With TM, we obtain for LuIn$_4$ [P2$_1$/m, no. 11] a density of states within about 0.2 eV of the Fermi level of 0.458 states/eV per atom.
Calculations on B3N2As [Fmm2] (on the lattice of B3N2P) with r²SCAN+D4 yield a density of states within about 0.2 eV of the Fermi level of 0.103 states/eV per atom.
Calculations on Sc2InS [R-3m] with PBEsol yield a density of states within about 0.2 eV of the Fermi level of 0.495 states/eV per atom, a mean Fermi velocity of 4.022 10⁵ m/s, a shear modulus (Hill average) of 45.40 GPa, a Young's modulus (Hill average) of 115.0 GPa, an elastic constant C11 of 141.6 GPa and an elastic constant C12 of 36.17 GPa.
Calculations on Ti$_4$Ru$_5$Al [P4/mmm, no. 123] (-2.4% [100] uniaxial strain) with OFR2 yield a density of states within about 0.2 eV of the Fermi level of 0.241 states/eV per atom.
Calculations on TiTe$_3$ (titanium tritelluride) [P2$_1$/m, no. 11] (+3% [100] uniaxial strain) with v2-sregTM yield a density of states within about 0.2 eV of the Fermi level of 0.353 states/eV per atom.
Calculations on Nb2Se3 [P21/m] with GFN1-xTB (tight binding) yield a density of states within about 0.2 eV of the Fermi level of 0.986 states/eV per atom.
Calculations on infinite-layer SrCuO2 [P4/mmm] (at 8 GPa) with HSE06 yield a density of states within about 0.2 eV of the Fermi level of 0.136 states/eV per atom.
Calculations on ZrNb$_2$Ti$_3$Ge$_2$Si [Amm2, no. 38] ((010) plane strained biaxially by +2.4%) with vdW-DF-cx yield a density of states within about 0.2 eV of the Fermi level of 0.349 states/eV per atom.
With r2SCAN, we obtain for SrNi$_2$GaAl [I-4m2, no. 119] a density of states within about 0.2 eV of the Fermi level of 0.612 states/eV per atom.
With SCAN+rVV10, we obtain for Zr2MnFeIr2Al2 [P-4m2] a density of states within about 0.2 eV of the Fermi level of 0.547 states/eV per atom, a spin polarisation near the Fermi level of 4.66 % and a largest spin moment on one atom of 3.556 μB.
With PBEsol, we obtain for CrC$_2$ [P6/mmm, no. 191] (at the lattice parameters of CrB$_2$) a density of states within about 0.2 eV of the Fermi level of 0.635 states/eV per atom, a mean Fermi velocity of 4.392 10⁵ m/s, a spin polarisation near the Fermi level of 31.43 %, a largest spin moment on one atom of 2.042 μB, a magnetocrystalline anisotropy (positive for an easy axis) of -0.008 meV/atom and a magnetocrystalline anisotropy per volume (positive for an easy axis) of -0.173 MJ/m³.
Calculations on NiMn$_2$S$_4$ [C2/m, no. 12] with r2SCAN (remark: not the ground state; doubtful) yield a density of states within about 0.2 eV of the Fermi level of 0.528 states/eV per atom, a spin polarisation near the Fermi level of -20.73 % and a largest spin moment on one atom of 2.439 μB.